Crystal, System, Functional, Remark, Result
Ga-doped wurtzite CdS (P6₃mc) with 6.25% of the Cd sites replaced by Ga (1.2×10²¹ cm⁻³), "neutral dopants in a periodic supercell, lattice constants fixed at the undoped r2SCAN+rVV10 values, without SOC", LAK on r²SCAN geometries, not checked against measurements, energy of the lowest split conduction-band-edge level in the doped crystal relative to the undoped edge -0.263 eV; spectral weight of the lowest level of the split conduction band edge 85 %; energy of the second-lowest split conduction-band-edge level in the doped crystal relative to the undoped edge 0.781 eV; spectral weight of the second-lowest sublevel of the split CBM 13 %
"C-doped BAs (F-43m, 5.7×10²⁰ cm⁻³, 1.56% of B sites substituted)", "periodically repeated neutral dopants, lattice constants fixed at the undoped r2SCAN values, no SOC", TASK on r²SCAN geometries, not checked against measurements; its carriers are neither clearly free nor bound, energy of the lowest split conduction-band-edge level in the doped crystal relative to the undoped edge -0.134 eV; spectral weight of the lowest level of the split conduction band edge 60 %; energy of the second-lowest split conduction-band-edge level in the doped crystal relative to the undoped edge -0.009 eV; spectral weight of the second-lowest sublevel of the split CBM 30 %; energy shift upon doping of the third-lowest level of the split conduction band minimum 0.501 eV; SW of the third-lowest conduction-band-edge sublevel 9 %
cubic ZnS (F-43m) with In on 1.56% of the Zn sites (4.0×10²⁰ cm⁻³), "periodic array of neutral dopants, at the undoped r2SCAN lattice, no spin-orbit coupling", LAK on r²SCAN geometries, not checked against measurements; the conduction band edge is ill-defined, dopant-induced energy shift of the lowest level arising from conduction-band-edge splitting in the majority-spin channel -0.626 eV; spectral weight of the lowest majority-spin level of the split conduction band minimum 24 %; energy change from undoped to doped crystal for the second-lowest majority-spin sublevel of the conduction band minimum 0.121 eV; majority-spin spectral weight of the second-lowest level of the split bottom of the conduction band 75 %
"diamond:Si (Fd-3m host, 1.56% Si occupancy of the C sites, 2.8×10²¹ dopants per cm³)", "periodically repeated neutral dopants, lattice constants fixed at the undoped r2SCAN values, no SOC", HSE06 on r²SCAN geometries, not checked against measurements, energy of the lowest split conduction-band-edge level in the doped crystal relative to the undoped edge -0.141 eV; spectral weight of the lowest level of the split conduction band edge 46 %; energy of the second-lowest split conduction-band-edge level in the doped crystal relative to the undoped edge 0.017 eV; spectral weight of the second-lowest sublevel of the split CBM 51 %
GaSb (F-43m) with Ge on 6.25% of the Ga sites (1.1×10²¹ cm⁻³), "periodic array of neutral dopants, at the undoped r2SCAN+rVV10 lattice, no spin-orbit coupling", TASK on r²SCAN geometries, not checked against measurements, energy of the lowest split conduction-band-edge level in the doped crystal relative to the undoped edge -0.313 eV; spectral weight of the lowest level of the split conduction band edge 79 %; energy of the second-lowest split conduction-band-edge level in the doped crystal relative to the undoped edge 0.384 eV; spectral weight of the second-lowest sublevel of the split CBM 17 %
Ge (Fd-3m) substitutionally doped with 1.4×10²¹ cm⁻³ Zn (3.12 at.%), "periodic charge-neutral doping, pristine r2SCAN lattice constants, SOC not included, using the L-valley conduction band edge", HSE06 on r²SCAN geometries, not checked against measurements, energy of the lowest split conduction-band-edge level in the doped crystal relative to the undoped edge 0.085 eV; spectral weight of the lowest level of the split conduction band edge 74 %; energy of the second-lowest split conduction-band-edge level in the doped crystal relative to the undoped edge 0.425 eV; spectral weight of the second-lowest sublevel of the split CBM 19 %
crystalline GaSb (F-43m) containing 6.25 Se_Sb impurities per hundred Sb sites (1.1×10²¹ cm⁻³), "neutral dopants in a periodic supercell, lattice constants fixed at the undoped r2SCAN+rVV10 values, without SOC", TASK on r²SCAN geometries, not checked against measurements, energy of the lowest split conduction-band-edge level in the doped crystal relative to the undoped edge -0.391 eV; spectral weight of the lowest level of the split conduction band edge 86 %; energy of the second-lowest split conduction-band-edge level in the doped crystal relative to the undoped edge 0.951 eV; spectral weight of the second-lowest sublevel of the split CBM 10 %
Se-site-doped 2H-MoSe2 (P63/mmc) with an atomic ratio I/(Se + I) of 2.08% (6.7×10²⁰ cm⁻³), "bulk layered host at its undoped r2SCAN+rVV10 lattice constants, regularly spaced neutral dopants, without spin-orbit effects", TASK on r²SCAN+rVV10 geometries, not checked against measurements; its carriers are neither clearly free nor bound; the conduction band edge is ill-defined, "dopant-induced energy shift of the lowest level arising from conduction-band-edge splitting in the majority-spin channel -0.259 eV; spectral weight of the lowest majority-spin level of the split conduction band minimum 26 %; energy change from undoped to doped crystal for the second-lowest majority-spin sublevel of the conduction band minimum -0.041 eV; majority-spin spectral weight of the second-lowest level of the split bottom of the conduction band 54 %; doping-induced shift of the third-lowest level into which the conduction band edge splits, majority spin 0.042 eV; spectral weight of the third-lowest CBM-derived level (majority spin) 14 %"
Se-site-doped 2H-MoSe2 (P63/mmc) with an atomic ratio Cl/(Se + Cl) of 1.56% (5.0×10²⁰ cm⁻³), "bulk vdW solid, neutral dopant array, undoped-host lattice parameters from r2SCAN+rVV10, site point group 3m, SOC off", TASK on r²SCAN+rVV10 geometries, "not checked against measurements; another form is close in energy, and other methods may prefer it; its carriers are neither clearly free nor bound; the conduction band edge is ill-defined", "dopant-induced energy shift of the lowest level arising from conduction-band-edge splitting in the majority-spin channel -0.202 eV; spectral weight of the lowest majority-spin level of the split conduction band minimum 15 %; energy change from undoped to doped crystal for the second-lowest majority-spin sublevel of the conduction band minimum -0.076 eV; majority-spin spectral weight of the second-lowest level of the split bottom of the conduction band 27 %; doping-induced shift of the third-lowest level into which the conduction band edge splits, majority spin -0.017 eV; spectral weight of the third-lowest CBM-derived level (majority spin) 40 %"
AlAs (F-43m) with Ge on 6.25% of the As sites (1.4×10²¹ cm⁻³), "periodic array of neutral dopants, at the undoped r2SCAN lattice, no spin-orbit coupling", HSE06 on r²SCAN geometries, not checked against measurements, energy of the lowest split conduction-band-edge level in the doped crystal relative to the undoped edge 0.046 eV; spectral weight of the lowest level of the split conduction band edge 66 %; energy of the second-lowest split conduction-band-edge level in the doped crystal relative to the undoped edge 0.096 eV; spectral weight of the second-lowest sublevel of the split CBM 33 %